DFT results

Compound  Space group  Functional  Result
C₁₂H₁₀CdCl₂N₂O₆  #14  r2SCAN+rVV10  electron effective mass m* (in-plane) 7.1 m0; electron density-of-states effective mass 5.4 m0; Nc at 300 K 3.2e+20 per cm³; energy distance from the lowest conduction band to the next 0.00 eV; effective hole mass 2.2 m0; in-plane hole effective mass 1.5 m0
BaH₄S₃  #26  r2SCAN+rVV10  electron effective mass m* (in-plane) 0.67 m0; electron density-of-states effective mass 0.91 m0; Nc at 300 K 2.2e+19 per cm³; energy distance from the lowest conduction band to the next 0.22 eV; effective hole mass 5.0 m0; in-plane hole effective mass 4.5 m0
AgIrBr4  C2/m  r2SCAN+rVV10  electron effective mass m* (in-plane) 0.97 m0; electron density-of-states effective mass 4.9 m0; Nc at 300 K 2.7e+20 per cm³; energy distance from the lowest conduction band to the next 0.44 eV; effective hole mass 0.96 m0; in-plane hole effective mass 0.71 m0
C₁₂H₁₄O₁₆Zn₃  #2  r2SCAN+rVV10  electron effective mass m* (in-plane) 6.7 m0; electron density-of-states effective mass 10 m0; Nc at 300 K 8e+20 per cm³; energy distance from the lowest conduction band to the next 0.01 eV; effective hole mass 12 m0; in-plane hole effective mass 14 m0
Br₁₂V₂W  #12  r2SCAN+U+rVV10  electron effective mass m* (in-plane) 1.1 m0; electron density-of-states effective mass 3.0 m0; Nc at 300 K 1.3e+20 per cm³; energy separation to the next conduction band of the same spin 0.04 eV; E_CBM(opposite spin) − E_CBM 0.05 eV; effective hole mass 2.0 m0
C₄H₅AgN₄O₃  #4  r2SCAN+rVV10  electron effective mass m* (in-plane) 2.0 m0; electron density-of-states effective mass 2.9 m0; Nc at 300 K 1.3e+20 per cm³; energy distance from the lowest conduction band to the next 0.00 eV; effective hole mass 2.8 m0; in-plane hole effective mass 1.9 m0
AuS  #12  r2SCAN+rVV10  electron effective mass m* (in-plane) 0.29 m0; electron density-of-states effective mass 1.1 m0; Nc at 300 K 2.7e+19 per cm³; energy distance from the lowest conduction band to the next 3.26 eV; effective hole mass 0.71 m0; in-plane hole effective mass 0.86 m0
Br₆PuY  #5  r2SCAN+rVV10  electron effective mass m* (in-plane) 46 m0; electron density-of-states effective mass 16 m0; Nc at 300 K 1.6e+21 per cm³; energy separation to the next conduction band of the same spin 0.05 eV; valence-band density-of-states effective mass 26 m0; Nv at 300 K 3.3e+21 per cm³
Ce2ScI6  C2/m  r2SCAN+rVV10  electron effective mass m* (in-plane) 1.3 m0; electron density-of-states effective mass 1.9 m0; Nc at 300 K 6.7e+19 per cm³; energy separation to the next conduction band of the same spin 0.06 eV; E_CBM(opposite spin) − E_CBM 0.08 eV; effective hole mass 5.5 m0
BiInS3  Ama2  r2SCAN+rVV10  electron effective mass m* (in-plane) 0.36 m0; electron density-of-states effective mass 0.41 m0; Nc at 300 K 6.5e+18 per cm³; energy distance from the lowest conduction band to the next 0.52 eV; effective hole mass 1.2 m0; in-plane hole effective mass 1.1 m0
S₄SbU  #10  r2SCAN+rVV10  electron effective mass m* (in-plane) 6.4 m0; electron density-of-states effective mass 11 m0; Nc at 300 K 8.6e+20 per cm³; energy separation to the next conduction band of the same spin 0.05 eV; effective hole mass 1.1 m0; in-plane hole effective mass 0.82 m0
CuTe2Br  P21/c  r2SCAN+rVV10  electron effective mass m* (in-plane) 0.95 m0; electron density-of-states effective mass 0.78 m0; Nc at 300 K 1.7e+19 per cm³; energy distance from the lowest conduction band to the next 0.23 eV; effective hole mass 1.5 m0; in-plane hole effective mass 1.4 m0
I₂LuO₂Sc  #12  r2SCAN+rVV10  electron effective mass m* (in-plane) 1.6 m0; electron density-of-states effective mass 4.2 m0; Nc at 300 K 2.2e+20 per cm³; energy distance from the lowest conduction band to the next 0.00 eV; effective hole mass 0.85 m0; in-plane hole effective mass 0.58 m0
Cl₄LiTl  #12  r2SCAN+rVV10  electron effective mass m* (in-plane) 0.49 m0; electron density-of-states effective mass 0.55 m0; Nc at 300 K 1e+19 per cm³; energy distance from the lowest conduction band to the next 4.06 eV; effective hole mass 3.6 m0; in-plane hole effective mass 6.0 m0
PaScTe₄  #10  r2SCAN+rVV10  electron effective mass m* (in-plane) 5.6 m0; electron density-of-states effective mass 7.6 m0; Nc at 300 K 5.3e+20 per cm³; energy distance from the lowest conduction band to the next 0.03 eV; effective hole mass 1.6 m0; in-plane hole effective mass 1.8 m0
Li₂IBr·2H₂O  #25  r2SCAN+rVV10  electron effective mass m* (in-plane) 0.42 m0; electron density-of-states effective mass 0.39 m0; Nc at 300 K 6.1e+18 per cm³; energy distance from the lowest conduction band to the next 0.33 eV; effective hole mass 0.93 m0; in-plane hole effective mass 0.69 m0